Within HSE03, orthorhombic MgSiN₂ (Pna2₁) (constrained to the MnSiN₂ lattice) is found to have a calculated energy band gap of 5.54 eV. Experimentally, unstrained MgSiN2 (Pna21) has a band gap of 5.6 eV (X-ray emission and absorption).
Within HSE06@PBE, double perovskite Ba₂InTaO₆ is found to have a calculated energy band gap of 6.14 eV.
A two-dimensional crystal of SnPtS₃Se was studied in PBE0@PBE, where its calculated energy band gap equals 2.73 eV.
LaBiAl2O6 (I-42m) was studied in DFT-PBE, where its calculated energy band gap equals 2.55 eV.
Within revTPSS, WMoN₂ (P3̄m1) (+2% equibiaxial strain in (0001)) is found to have a calculated energy band gap of 0.00 eV.
Within DFT-PBEsol, Ge₅Si₃ (P3m1) (-2.4% strain applied along the [112̄0] axis) is found to have a calculated energy band gap of 0.00 eV.
Within GW (G0W0 from PBE), 2H-AgGaO₂ (-3.6% equibiaxial strain in (0001)) is found to have a calculated energy band gap of 1.61 eV. As measured, unstrained AgGaO2 (β, cristobalite type) has a band gap of 2.18 eV.
A two-dimensional crystal of ZnSnI₄ was studied in DFT-HSE06, where its calculated energy band gap equals 2.37 eV.
CuSrH3 (Pm-3m) was studied in DFT-r2SCAN, where its calculated energy band gap equals 0.00 eV.
Ge₉Si (R3m) (-0.5% equibiaxial strain in (0001)) was studied in DFT-r2SCAN, where its calculated energy band gap equals 0.55 eV.
Al₂NP (P3m1) was studied in DFT-PBE, where its calculated energy band gap equals 0.00 eV.
Within DFT-PBE, NbW3S7Se (P3m1) (+2% uniaxial strain along [1-100]) is found to have a calculated energy band gap of 0.00 eV.
In₂AlBi₃ (P3m1) (constrained to the In₂AlSb₃ lattice) was studied in HSEsol, where its calculated energy band gap equals 0.00 eV.
Cs₂LiBiBr₆ (Fm3̄m) (-1% strain applied along the [111] axis) was studied in PBE0@PBE, where its calculated energy band gap equals 4.36 eV.
AuSn₂ (Fm3̄m) (constrained to the PtSn₂ lattice) was studied in rev-vdW-DF2, where its calculated energy band gap equals 0.00 eV. Measurements on unstrained AuSn2 (Pbca) find a band gap of 0 eV (a metal, no gap).
Within DFT-PBE, Li2BiSbO6 (R3) (on the lattice of Li2BiAsO6) is found to have a calculated energy band gap of 2.06 eV.
Within HSEsol, LuNaO₂ (R3̄m) (at 1.5 GPa) is found to have a calculated energy band gap of 2.99 eV.
Na₃AgH₄O₄ (Cm) (-0.75% strain applied along the [010] axis) was studied in HSE06@PBE, where its calculated energy band gap equals 2.78 eV.
Within DFT (LDA), TaNbO₅ (Pmn2₁) (-0.5% strain applied along the [010] axis) is found to have a calculated energy band gap of 1.89 eV.
LiPt₂Sn (P6₃/mmc) was studied in DFT (LDA), where its calculated energy band gap equals 0.00 eV.
Hf3ZrO8 (P-42m) (+2% biaxial strain in the (001) plane) was studied in HSE06@PBE, where its calculated energy band gap equals 5.99 eV.
Within HSE06@PBE, Ga₈Te₃Se₃S₂ (P3m1) is found to have a calculated energy band gap of 0.71 eV.
Within GW (G0W0 from PBE), PbSiO4 (I-4) is found to have a calculated energy band gap of 3.58 eV.
Lu2ZrN2S2 (P-6m2) was studied in PBE0@PBE, where its calculated energy band gap equals 2.72 eV.